First-principles data

Crystal, Space group, System, Functional, Density of states within about 0.2 eV of the Fermi level [states/eV per atom]
TiIr2In, "P4/mmm, No. 123", "(110) facet, 6.3 Å film", mBEEF, 0.870
RhPt2, "I41/amd, No. 141", "(001) facet, 5.8 Å film", WC, 1.976